The reaction GeH3CH3(g) → GeH2CH3* + H* (dissociative adsorption) at neighbouring atoms of two dimers in one row (bare Si and bare Si) on clean Si(001)-2×1 (2.36 nm² cell) was studied in RPBE//r2SCAN+rVV10 (remark: not checked against measurements), where its binding energy before reaction (negative if bound) equals -0.08 eV and its reaction energy for the lowest-energy site found, from separated reactants to product equals -1.32 eV.